Computed values

With r2SCAN with HSE06 band edges, we obtain for a H interstitial defect in ordered MgSe<sub>0.2</sub>S<sub>0.8</sub> (I4/mmm) an unpaired-spin count for q = +1 of 0.00, an unpaired-spin count for q = 0 of 1 and an unpaired-spin count for q = -1 of 0.00.
With r2SCAN with HSE06 band edges, we obtain for In on N's site in Mg2InPN4 (Pmn21) (site 4b at 0.21 0.82 0.1) (remark: further charges may be stable) an unpaired-spin count for q = +4 of 0.00, an unpaired-spin count for q = +3 of 1, an unpaired-spin count for q = +2 of 0.00, an unpaired-spin count for q = +1 of 1, an unpaired-spin count for q = 0 of 0.00 and an unpaired-spin count for q = -1 of 1.
Calculations on a substitutional Li impurity at the Ca site in sphene (calcium titanium silicate) (C2/c) with r2SCAN with HSE06 band edges yield an unpaired-spin count for q = +2 of 1, an unpaired-spin count for q = +1 of 0.00, an unpaired-spin count for q = 0 of 1 and an unpaired-spin count for q = -1 of 0.00.
Calculations on a F self-interstitial in YOF (yttrium oxyfluoride) (Pnma) with r2SCAN with HSE06 band edges (remark: further charges may be stable) yield an unpaired-spin count for q = 0 of 1 and an unpaired-spin count for q = -1 of 0.00.
With r2SCAN with HSE06 band edges, we obtain for a substitutional N impurity at the O site in Zn<sub>3</sub>(AsO<sub>4</sub>)<sub>2</sub> (zinc orthoarsenate) (P2<sub>1</sub>/c) (4e site (0.18, 0.63, 0.75)) an unpaired-spin count for q = +1 of 2, an unpaired-spin count for q = 0 of 1 and an unpaired-spin count for q = -1 of 0.00.
With r2SCAN with HSE06 band edges, we obtain for a substitutional N impurity at the Se site in BaSrZn<sub>2</sub>O<sub>2</sub>Se<sub>2</sub> (P3m1) (1b site (1/3, 2/3, 0.21)) an unpaired-spin count for q = 0 of 1 and an unpaired-spin count for q = -1 of 0.00.
With r2SCAN+rVV10 with HSE06 band edges, we obtain for a substitutional Re impurity at the Mo site in 2H-molybdenum sulfide selenide (P6<sub>3</sub>mc) an unpaired-spin count for q = +1 of 0.00, an unpaired-spin count for q = 0 of 1 and an unpaired-spin count for q = -1 of 0.00.
With r2SCAN+rVV10 with HSE06 band edges, we obtain for a substitutional Nb impurity at the Ti site in TiF<sub>4</sub> (titanium tetrafluoride) (Pnma) (Wyckoff 4c, x = 0.07, y = 0.25, z = 0.14) (remark: further charges may be stable) an unpaired-spin count for q = +1 of 0.00 and an unpaired-spin count for q = 0 of 1.
Calculations on As on S's site in CuGeAsS (R3m) with r2SCAN with HSE06 band edges yield an unpaired-spin count for q = 0 of 1 and an unpaired-spin count for q = -1 of 0.00.
With r2SCAN with HSE06 band edges, we obtain for a substitutional N impurity at the O site in low-temperature La<sub>2</sub>WO<sub>6</sub> (on the 4a site, fractional coordinates 0.0, 0.29, 0.82) an unpaired-spin count for q = +3 of 0.00, an unpaired-spin count for q = +2 of 1, an unpaired-spin count for q = +1 of 0.00 and an unpaired-spin count for q = -1 of 0.00.
Calculations on Fe on Al's site in Ca3AlN3 (P21/c) with r2SCAN with HSE06 band edges yield an unpaired-spin count for q = +3 of 2, an unpaired-spin count for q = +1 of 4, an unpaired-spin count for q = 0 of 5, an unpaired-spin count for q = -1 of 4 and an unpaired-spin count for q = -2 of 3.
With r2SCAN with HSE06 band edges, we obtain for a Si-on-N antisite in Si<sub>2</sub>(CN<sub>2</sub>)N<sub>2</sub> (Aea2) (crystallographic site 8b, atomic coordinates (0.03, 0.09, 0.06)) (remark: further charges may be stable) an unpaired-spin count for q = +3 of 0.00, an unpaired-spin count for q = +1 of 0.00, an unpaired-spin count for q = 0 of 1 and an unpaired-spin count for q = -1 of 0.00.
With r2SCAN+rVV10 with HSE06 band edges, we obtain for a S-on-Zn antisite in ordered ZnTe<sub>0.8</sub>S<sub>0.2</sub> (Imm2) (on the 2a site, fractional coordinates 0, 0, 0) (remark: further charges may be stable) an unpaired-spin count for q = 0 of 0.00, an unpaired-spin count for q = -1 of 1 and an unpaired-spin count for q = -2 of 0.00.
Calculations on a substitutional Mg impurity at the Ga site in Ga<sub>2</sub>SiSe (I-42d) with r2SCAN with HSE06 band edges yield an unpaired-spin count for q = 0 of 1 and an unpaired-spin count for q = -1 of 0.00.
Calculations on Fe on Si's site in 4H-SiC (P63mc) (site 2b at 1/3 2/3 0.25) with r2SCAN with HSE06 band edges yield an unpaired-spin count for q = +2 of 2, an unpaired-spin count for q = 0 of 0.00, an unpaired-spin count for q = -1 of 5 and an unpaired-spin count for q = -2 of 4.
Calculations on a substitutional N impurity at the S site in LaPS<sub>4</sub> (I4<sub>1</sub>/acd) (32g site at (0.07, 0.0, 0.84)) with r2SCAN+rVV10 with HSE06 band edges yield an unpaired-spin count for q = +1 of 0.00, an unpaired-spin count for q = 0 of 1 and an unpaired-spin count for q = -1 of 0.00.
With r2SCAN with HSE06 band edges, we obtain for a substitutional O impurity at the S site in SnS<sub>2</sub> (tin(IV) sulfide) (Fd-3m) an unpaired-spin count for q = +2 of 0.00, an unpaired-spin count for q = +1 of 1 and an unpaired-spin count for q = 0 of 0.00.
Calculations on a Mg-on-Al antisite in Mg<sub>2</sub>Al<sub>2</sub>S<sub>5</sub> (P-3m1) with r2SCAN+rVV10 with HSE06 band edges (remark: further charges may be stable) yield an unpaired-spin count for q = 0 of 1 and an unpaired-spin count for q = -1 of 0.00.
Calculations on a La-on-Ga antisite in NaLaGa<sub>4</sub>S<sub>8</sub> (Fddd) (32h position, fractional coordinates 0.09, 0.3, 0.25) with r2SCAN with HSE06 band edges yield an unpaired-spin count for q = +1 of 1 and an unpaired-spin count for q = 0 of 0.00.
With r2SCAN with HSE06 band edges, we obtain for N on Al's site in In3AlN4 (Cm) an unpaired-spin count for q = +2 of 0.00, an unpaired-spin count for q = +1 of 1, an unpaired-spin count for q = 0 of 0.00 and an unpaired-spin count for q = -2 of 0.00.
Calculations on a S-on-Zn antisite in ordered ZnSe<sub>0.75</sub>S<sub>0.25</sub> (P-43m) with r2SCAN with HSE06 band edges yield an unpaired-spin count for q = +2 of 0.00, an unpaired-spin count for q = +1 of 1, an unpaired-spin count for q = 0 of 0.00, an unpaired-spin count for q = -1 of 1 and an unpaired-spin count for q = -2 of 0.00.
Calculations on a substitutional La impurity at the Hg site in Na<sub>4</sub>HgP<sub>2</sub> (R-3m) with r2SCAN+rVV10 with HSE06 band edges (remark: further charges may be stable) yield an unpaired-spin count for q = +1 of 0.00 and an unpaired-spin count for q = 0 of 1.
With r2SCAN with HSE06 band edges, we obtain for a substitutional Te impurity at the As site in Ti<sub>2</sub>Ir<sub>2</sub>BiAs (Pm) (crystallographic site 1b, atomic coordinates (0.62, 0.5, 0.39)) (remark: further charges may be stable) an unpaired-spin count for q = +1 of 0.00 and an unpaired-spin count for q = 0 of 1.
Calculations on Cl on O's site in Bi3B5O12 (Pnma) (site 4c at 0.34 0.25 0.15) with r2SCAN+rVV10 with HSE06 band edges yield an unpaired-spin count for q = +1 of 0.00, an unpaired-spin count for q = 0 of 1 and an unpaired-spin count for q = -1 of 0.00.